[r²SCAN] tetragonal Pd₅Sr₂As₂ (P4/mmm): wavelength of the dip in R(λ) = 600 nm, R at the reflectance dip = 39 %
[r²SCAN] trigonal SnAu₄MgLa₂ (P3̄m1): ⟨q_Bader⟩(La) = 1.63 e, ⟨q_Bader⟩(Mg) = 1.50 e, ⟨q_Bader⟩(Au) = -1.19 e, ⟨q_Bader⟩(Sn) = 0.01 e
[r²SCAN] AgSbS2 (P2/c), 121Sb Mössbauer spectrum: Sb Mössbauer shift δ (w.r.t. InSb) = -5.13 mm/s, nuclear quadrupole coupling constant of antimony = 9.81 mm/s, zz component of the Sb electric-field-gradient tensor in its principal axis system = -22.4 ×10²¹ V/m², EFG asymmetry (Sb) = 0.63
[r²SCAN] monoclinic LaAu₂S₄O₁₆ (C2/m): spontaneous magnetization = 0.034 T
[r²SCAN] orthorhombic Al₂ZnAuCa (Imm2): Fermi-level DOS projected onto Ca 3d orbitals (per eV per Ca atom) = 0.40, Fermi-level DOS projected onto Au 5d orbitals (per eV per Au atom) = 0.077, Fermi-level DOS projected onto Zn 3d orbitals (per eV per Zn atom) = 0.013, Fermi-level DOS projected onto Al 3p orbitals (per eV per Al atom) = 0.48
[r2SCAN+rVV10 shifted to the HSE06 gap] monoclinic C₄H₄Al₂Br₆N₂ (P2₁/c): static refractive index n(0) = 1.76, high-frequency dielectric constant = 3.09, refractive index at 589 nm = 1.81, long-wavelength Δn = 0.080, birefringence at 589 nm = 0.104, reciprocal dispersive power = 18
[r2SCAN+rVV10] In3SnTe4 (I4/mmm): total DOS at the Fermi energy calculated with SOC = 0.40 per eV per atom
[r²SCAN] rhombohedral Zr₃N (R3̄c): incompressibility = 140 GPa
[r2SCAN+rVV10] monoclinic PH₅I₂ (Cm): average volume per atom = 22 A^3/atom
[r2SCAN+rVV10 shifted to the HSE06 gap] trigonal TbPbKBr₆ (P3̄1c): ordinary index no at 589 nm (E ⊥ c) = 1.96, real part of the refractive index for E ∥ c at 589 nm = 1.90
[r²SCAN] monoclinic Zn₁₁AgLa (C2/m): Fermi-level DOS projected onto La 5d orbitals (per eV per La atom) = 0.74, Fermi-level DOS projected onto La 4f orbitals (per eV per La atom) = 0.081, Fermi-level DOS projected onto Ag 4d orbitals (per eV per Ag atom) = 0.037, Fermi-level DOS projected onto Zn 3d orbitals (per eV per Zn atom) = 0.006
[r²SCAN] hexagonal Al₅Mg₃Sr₄ (P6₃/mmc): Fermi-level DOS projected onto Sr 4d orbitals (per eV per Sr atom) = 0.53, Fermi-level DOS projected onto Al 3p orbitals (per eV per Al atom) = 0.33
[r²SCAN] tetragonal IrRh₂Co (I4̄m2): spontaneous magnetization = 0.61 T, DOS spin polarization at EF = -27 %
[r2SCAN+rVV10] C12H12BiBr3N2 (P-1): elastic modulus c44 = 2.4 GPa, elastic modulus c55 = 3.5 GPa, elastic modulus c66 = 26.5 GPa, elastic modulus c14 = 0.8 GPa, elastic modulus c15 = 1.0 GPa, elastic modulus c16 = 25.4 GPa
[r²SCAN] triclinic Pr₅C₂Cl₉ (P1̄): conduction-band density-of-states effective mass = 1.6 m0, effective density of states for electrons at T = 300 K = 5e+19 cm⁻³, energy of the next conduction band above the lowest one = 0.23 eV, hole effective mass = 7.2 m0, m*_DOS,h = 8.7 m0, valence-band effective DOS at 300 K = 6.4e+20 cm⁻³
[r2SCAN+rVV10] orthorhombic NpLiSbS₄ (Imma): mean Bader basin volume V_Bader of Li = 4.2 Å^3, mean Bader basin volume V_Bader of Np = 19.1 Å^3, mean Bader basin volume V_Bader of Sb = 19.8 Å^3, mean Bader basin volume V_Bader of S = 32.6 Å^3